According to r2SCAN meta-GGA, Zr2MnIr (P4/mmm) has a reflectance (λ = 450 nm) of 46 %, a reflectance (λ = 550 nm) of 53 %, a reflectance (λ = 633 nm) of 58 % and a reflectance (λ = 650 nm) of 58 %.

At the r2SCAN meta-GGA level, tetragonal ScIr2Si2 (P4/nmm, No. 129) shows a reflectance (λ = 450 nm) of 45 %, a reflectance (λ = 550 nm) of 50 %, a reflectance (λ = 633 nm) of 51 % and a reflectance (λ = 650 nm) of 51 %.

At the r²SCAN+rVV10 level, orthorhombic La4C2Br5 (Immm, No. 71) shows a reflectance (λ = 450 nm) of 26 %, a reflectance (λ = 550 nm) of 29 %, a reflectance (λ = 633 nm) of 24 % and a reflectance (λ = 650 nm) of 24 %.

At the r2SCAN meta-GGA level, trigonal TiNbCP (P-3m1, No. 164) shows a reflectance (λ = 450 nm) of 49 %, a reflectance (λ = 550 nm) of 48 %, a reflectance (λ = 633 nm) of 51 % and a reflectance (λ = 650 nm) of 52 %.